First-principles data

DFT (LDA) predicts that In2AsPS6 (space group Imm2) (remark: doubtful: it includes the strain energy of another functional's geometry) has an energy of mixing from InPS3 and InAsS3 in the Immm structure of 2.174 meV/atom.